First-principles data

r2SCAN+D3(BJ)-ATM+SOC gives In4NSbAs2 in Pmm2 a calculated band gap of 0.0 eV.
rVV10 gives GeSbTe3 in R3m (-1.6% uniaxial strain along [1-100]) a lowest Γ-point phonon frequency excluding acoustic modes (imaginary reported as negative) of 36.37 cm⁻¹.